PBEsol+D3(BJ) predicts that GaInO3 [P61] has a calculated smallest direct gap of 2.130 eV. In the lab, GaInO3 (β-Ga2O3 type, C2/m) shows a band gap of 3.3 eV (approximate).
HISS predicts that N-Nb2O5 [C2/m] has a calculated smallest direct gap of 4.273 eV. Experiment gives Nb2O5 (orthorhombic, Pbam) a band gap of 3.5 eV.